At the TASK on r2SCAN+rVV10 geometries level, the short-circuited Pt/BaTiO3/Pt heterostructure (tetragonal P4mm film, all layers (001)-oriented) (17 cation planes thick, ending in TiO2, fcc Pt strained to fit the film, abrupt single-domain model) (remark: the same calculation in r2SCAN+rVV10 missed its lab check; carriers spilled into the film in r2SCAN+rVV10, so barriers and fields reflect a pinned band edge, not the interface; includes any change in the interface's bonding) shows an electron barrier with polarization pointing away from the electrode minus that with it pointing toward the electrode of 0.74 eV.

At the spin-polarized r2SCAN+rVV10 on geometries relaxed without spin level, a shorted capacitor of tetragonal (P4mm) PbTiO3 (001) between RuO2-ended SrRuO3(001) electrodes (9 cation planes thick, ending in PbO, cubic perovskite SrRuO3 strained to fit the film, abrupt single-domain model) (remark: the same calculation in r2SCAN+rVV10 missed its lab check; the film is so thin that its interfaces distort its middle; includes any change in the interface's bonding) shows an electron barrier with polarization pointing away from the electrode minus that with it pointing toward the electrode of 0.54 eV.

According to r2SCAN+rVV10, a short-circuited Mo(001)/Hf0.5Zr0.5O2(001)/Mo(001) capacitor with the film in the ferroelectric Pca2_1 phase (8 cation planes thick, ordered alloy, bcc Mo strained to fit the film, abrupt single-domain model, polarization counted from cubic fluorite) (remark: this method missed its lab check; the electrode is strained by up to 5.6%; includes any change in the interface's bonding) has an electron barrier with polarization pointing away from the electrode minus that with it pointing toward the electrode of -0.27 eV, an electron barrier for polarization away from the electrode minus that for polarization toward it, with the difference scaled to a thick film of -0.25 eV and an effective screening length λ of -0.020 Å.

According to RPBE on r2SCAN+rVV10 geometries, a capacitor at V = 0 (film: wurtzite Al0.67Sc0.33N (0001), both electrodes: ZrN (111) with Zr termination) (8 cation planes thick, ordered alloy with zigzag chains of the rarer cation, rock-salt ZrN strained to fit the film, abrupt single-domain model) (remark: the same calculation in r2SCAN+rVV10 missed its lab check; a band edge may be pinned at the Fermi level; includes any change in the interface's bonding) has an electron barrier with polarization pointing away from the electrode minus that with it pointing toward the electrode of 0.41 eV.

At the spin-polarized r2SCAN+rVV10 on geometries relaxed without spin level, a shorted capacitor of tetragonal (P4mm) BaTiO3 (001) between Pd(001) electrodes (17 cation planes thick, ending in BaO, fcc Pd strained to fit the film, abrupt single-domain model) (remark: the same calculation in r2SCAN+rVV10 missed its lab check; includes any change in the interface's bonding) shows an electron barrier with polarization pointing away from the electrode minus that with it pointing toward the electrode of 0.33 eV.

According to PBEsol on r2SCAN+rVV10 geometries, a capacitor at V = 0 (film: wurtzite AlN (0001), both electrodes: CoSi2 (111) with Si termination) (8 cation planes thick, fluorite-type CoSi2 strained to fit the film, abrupt single-domain model) (remark: the same calculation in r2SCAN+rVV10 missed its lab check; an electrode reconstructed; includes any change in the interface's bonding) has an electron barrier with polarization pointing away from the electrode minus that with it pointing toward the electrode of -0.44 eV.

According to PBEsol with a finer k-mesh on r2SCAN+rVV10 geometries, a short-circuited W(110)/Hf0.5Zr0.5O2(001)/W(110) capacitor with a polar Pca2_1 film (8 cation planes thick, ordered alloy, bcc W strained to fit the film, abrupt single-domain model, polarization counted from cubic fluorite, with W in place of all the outermost cations and 1 O added for each outermost cation at its top interface, at the bottom electrode) (remark: the same calculation in r2SCAN+rVV10 missed its lab check; includes any change in the interface's bonding) has an electron barrier with polarization pointing away from the electrode minus that with it pointing toward the electrode of -0.40 eV.

According to LDA on r2SCAN+rVV10 geometries, a short-circuited Ta(110)/Hf0.5Zr0.5O2(001)/Ta(110) capacitor with a polar Pca2_1 film (8 cation planes thick, ordered alloy, bcc Ta strained to fit the film, abrupt single-domain model, polarization counted from cubic fluorite) (remark: the same calculation in r2SCAN+rVV10 missed its lab check; includes any change in the interface's bonding) has an electron barrier with polarization pointing away from the electrode minus that with it pointing toward the electrode of -0.32 eV.